DFT results

Crystal & Symmetry & Case & Method & Work function [eV] \\
\hline
Ta₄W & I4/m & (100) surface plane, slab thickness = 3.6 Å & r2SCAN+SOC & 4.09 \\